Simulation summary

r²SCAN run on rhombohedral barium titanate in R3m, Zn in an interstitial position finished: Bader charge on Zn for defect charge state q = +2 = 1.23 e